Calculated properties

Calculations on thermal ALD of HfN on Hf/N-terminated HfN(100) from Hf(N(CH3)2)4, then NH3, then H2 (doses: 10 Pa for 2 s then 100 Pa for 10 s then 100 Pa for 10 s, with 5 s purges) with a mean-field microkinetic model on rev-vdW-DF2 (worse than guessing on published processes) (remark: this model missed its lab check; the model lacks some of a nitride's states, so a lack of growth may be false; growth from the precursor alone may be false; the model has no sink for the precursor's carbon, so any that stays limits growth; unlimited, CVD-like growth from an endless supply of gas, off the film's composition, with solid C favoured) yield a net Hf growth per cycle (400 °C) of 3.1 atoms/nm² and a net N growth per cycle (400 °C) of 4.0 atoms/nm².
With a mean-field microkinetic model on optB88-vdW//rev-vdW-DF2 (worse than guessing on published processes), we obtain for thermal ALD of HfSi on Si-terminated HfSi(210) (axes b < c < a) from HfI4, then Si2Cl6, then H2 (doses: 10 Pa for 2 s then 100 Pa for 10 s then 100 Pa for 10 s, with 5 s purges) (remark: this model missed its lab check; some by-products' volatility is assumed; no growth of HfSi; that may be false, as this functional puts deposition too far uphill) a net Hf growth per cycle (300 °C) of 0.00 atoms/nm², a net Si growth per cycle (300 °C) of 0.00 atoms/nm², a net Hf growth per cycle (400 °C) of 0.00 atoms/nm² and a net Si growth per cycle (400 °C) of 0.00 atoms/nm².